As and Sc on each other's sites in Sc5AsS4 in Immm (charge: 0) was studied in r2SCAN (remark: ends as another defect, in which an exchanged atom lies far from the site that it was given), where its energy to exchange two nearby atoms equals 9.30 eV.
Within r2SCAN, Rh and Sr on each other's sites in Sr2RhO4 in I41/acd (charge: 0) is found to have an energy to exchange two nearby atoms of 5.25 eV.
A pair of O_P and P_O antisite defects in In₃(PO₄)₂ in I4̄3d, no. 220 (charge: 0) was studied in r2SCAN (remark: ends as another defect, in which an exchanged atom lies far from the site that it was given), where its energy to exchange two nearby atoms equals 13.11 eV.
Within r2SCAN, a pair of N_Y and Y_N antisite defects in Y₆N₅ in C2/m, no. 12 (charge: 0) (remark: ends as another defect, in which an exchanged atom lies far from the site that it was given) is found to have an energy to exchange two nearby atoms of 10.64 eV.
Within r2SCAN, a pair of Ga_Mo and Mo_Ga antisite defects in A15 Mo₃Ga (charge: 0) is found to have an energy to exchange two nearby atoms of 2.64 eV.
Within r2SCAN+rVV10, a pair of Ge_Si and Si_Ge antisite defects in ordered CdGe₀.₅Si₀.₅As₂ in I4̄, no. 82 (charge: 0) is found to have an energy to exchange two nearby atoms of 0.02 eV.
A pair of Rh_Ru and Ru_Rh antisite defects in RhRuS₄ in P2₁/c, no. 14 (charge: 0) was studied in r2SCAN, where its energy to exchange two nearby atoms equals 0.08 eV.
Within r2SCAN+rVV10, a pair of As_Te and Te_As antisite defects in alpha-diarsenic tritelluride in C2/m, no. 12 (charge: 0) is found to have an energy to exchange two nearby atoms of 0.59 eV.
A pair of Sr_Zn and Zn_Sr antisite defects in SrZn₂Sb₂ in P3̄m1, no. 164 (charge: 0) was studied in r2SCAN+rVV10 (remark: ends as another defect, in which an exchanged atom lies far from the site that it was given), where its energy to exchange two nearby atoms equals 2.63 eV.
Within r2SCAN, a pair of Nb_Zn and Zn_Nb antisite defects in NbZn₁₆ in Cmcm, no. 63 (charge: 0) is found to have an energy to exchange two nearby atoms of 2.41 eV.
A pair of Cd_Hg and Hg_Cd antisite defects in ordered Hg₀.₅Cd₀.₅Te in P4̄m2, no. 115 (charge: 0) was studied in r2SCAN+rVV10, where its energy to exchange two nearby atoms equals -0.01 eV.
Li and W on each other's sites in Li2W2O7 in P-1 (charge: 0) was studied in r2SCAN, where its energy to exchange two nearby atoms equals 3.03 eV.
A pair of Cu_Si and Si_Cu antisite defects in Cu₈Si in I4/mmm, no. 139 (charge: 0) was studied in r2SCAN, where its energy to exchange two nearby atoms equals -0.04 eV.
A pair of Co_O and O_Co antisite defects in hexagonal cobaltous oxide (charge: 0) was studied in r2SCAN+U, where its energy to exchange two nearby atoms equals 11.80 eV.
Within r2SCAN+rVV10, a pair of S_Se and Se_S antisite defects in ordered MoSe₁.₅S₀.₅ in P3m1, no. 156 (charge: 0) is found to have an energy to exchange two nearby atoms of -0.10 eV.
A pair of La_Ta and Ta_La antisite defects in La₃TaO₇ in P1̄, no. 2 (charge: 0) was studied in r2SCAN, where its energy to exchange two nearby atoms equals 1.65 eV.
Within r2SCAN+rVV10, a pair of F_O and O_F antisite defects in C₆O₁₀N₁₀F₂ in P2₁/c, no. 14 (charge: 0) is found to have an energy to exchange two nearby atoms of 0.32 eV.
A pair of Fe_Te and Te_Fe antisite defects in frohbergite (iron ditelluride) (charge: 0) was studied in r2SCAN, where its energy to exchange two nearby atoms equals 5.85 eV.
Within r2SCAN, a pair of Mn_Rh and Rh_Mn antisite defects in MnRhP in P6̄2m, no. 189 (charge: 0) is found to have an energy to exchange two nearby atoms of 0.65 eV.
O and P on each other's sites in (VO)2P2O7 in Pbcn (charge: 0) was studied in r2SCAN+U (remark: ends as another defect, in which an exchanged atom lies far from the site that it was given), where its energy to exchange two nearby atoms equals 10.14 eV.